Calculations on tetragonal SrBaSO (I-4m2) with r2SCAN yield an average electron effective mass of 0.48 m_0.

Calculations on Be2Mg4Te3Se2S (Cm) with r2SCAN yield an average electron effective mass of 0.28 m_0.

Calculations on monoclinic GaAl5Si6P6 (Cm) with r²SCAN+D4 (remark: doubtful) yield an average electron effective mass of 0.32 m_0.

With PBEsol+D3, we obtain for orthorhombic ordered SnS0.5Se1.5 (Pmn21) (remark: doubtful) an average electron effective mass of 0.33 m_0.